DFT results

At the B1WC level, the rubidium potassium magnesium hydride RbKMgH$_4$ (I4mm) shows a theoretical maximum gap around the Fermi energy of 4.302 eV and a theoretical energy gap between occupied and unoccupied states of 4.302 eV.